compound & case & theory & BE(Pd 3d5/2) relative to the Fermi edge with single-line experimental calibration [eV] & Pd 3d5/2 binding energy shift relative to the substrate peak [eV] \\
\hline
bare Pd(111) slab & surface Pd atom (bonded to 9 Pd, and to O of the adsorbate; 0.1 Å above the adsorbate-free surface's top heavy atom; one of 3 alike) beside adsorbed atomic O, coverage 0.95 per nm² & PBEsol ΔSCF on r2SCAN+rVV10 geometries & 335.47 & 0.38 \\